Calculated properties

r2SCAN meta-GGA run on FeCo2Zn [P4/mmm] finished: CIELAB lightness L* = 81, colour parameter a* = 6, b* = -1, colour coordinate C* (CIELAB) = 6
r²SCAN+U run on Mg2VWO6 [P1] finished: Curie transition temperature = 62 K, T_ord (mean field) = 101 K, Weiss temperature = 83 K, magnon bandwidth = 91 meV, magnon stiffness constant D = 56 meV Å², exchange stiffness constant A_ex = 0.64 pJ/m